Simulation summary

dissociation of adsorbed cyclo[CH2CH2CH2CH2CH2CH2CHCH] into cyclo[CH2CH2CH2CHCH2CH2CHCH]* and H* on Al/Ir-terminated IrAl(110)
functional: optB88-vdW//rev-vdW-DF2
remark: not checked against measurements
energy change of the surface reaction, each species adsorbed on its own: 0.51 eV

a-Si3N4 surface bearing 4.3 NH2 groups and 4.3 NH groups per nm², reaction N-H* + MoO2Cl2 → N-MoO2Cl* + HCl at a full inhibitor layer of butyltrihydroxysilane (bound by Si(nBu)(OH)3 + NH2* → SiC4H11O3* + NH3; 3.4 per nm²), simulation cell cross-section 1.16 nm²
functional: ωB97M-V//r²SCAN+rVV10
remark: not checked against measurements; its edge-sharing tetrahedra may be unusually reactive; one patch of a glass that a learned potential made; other bonds change too; the separated products may be too high; the slab has a lower form
ΔE_rxn (separated reactants → separated products): 1.46 eV

cyclo[C(C(CH2)2)CHCHC(CH3)CHCH]* → cyclo[C(C(CH2)2)CCHC(CH3)CHCH]* + H* on Ru(10-15)
functional: RPBE//rev-vdW-DF2
remark: not checked against measurements
energy change of the surface reaction, each species adsorbed on its own: 0.23 eV

dissociation of adsorbed NH2 into adsorbed NH and H on Mo(111)
functional: rev-vdW-DF2
remark: not checked against measurements
energy change of the surface reaction, each species adsorbed on its own: -0.28 eV

the reaction IrO(hfac)* → IrO* + hfac* on Ir(211), hfac: hexafluoroacetylacetonate
functional: r²SCAN+rVV10//rev-vdW-DF2
remark: this method puts whole depositions too far uphill
energy change of the surface reaction, each species adsorbed on its own: -0.74 eV

Si(100)-(2×1) with one Si–OH and one Si–H per dimer and all Si–OH sites along the same edge of the row, reaction O-H* + Ru(EtCp)2 → O-Ru(EtCp)* + EtCpH (Ru(EtCp)2 = bis(ethylcyclopentadienyl)ruthenium) at a full inhibitor layer of (dimethylamino)trimethylsilane (bound by SiMe3(NMe2) + H* → SiC3H9* + C2H7N; 3.4 per nm²), less one molecule per cell,, simulation cell cross-section 1.18 nm²
functional: rev-vdW-DF2//r²SCAN+rVV10
remark: not checked against measurements
final-state energy with products adsorbed, relative to reactants at infinite separation: 1.45 eV

amorphous SiO2 with 4.1 OH/nm², reaction O-H* + B2H6 → O-BH2* + BH3* + H2 (with further changes of bonds), simulation cell cross-section 1.45 nm²
functional: HSE06-D3(BJ)//r²SCAN+rVV10
remark: not checked against measurements; one patch of a glass that a learned potential made; the slab has a lower form
reaction energy between isolated reactants and isolated products, surface annealed: -0.01 eV

reaction Ti(N(CH3)2)3(Cp)* + H* → Ti(N(CH3)2)3* + CpH* on N/Ti-terminated TiN(100)
functional: optB88-vdW//rev-vdW-DF2
remark: this method puts whole depositions too far uphill
energy change of the surface reaction, each species adsorbed on its own: -1.15 eV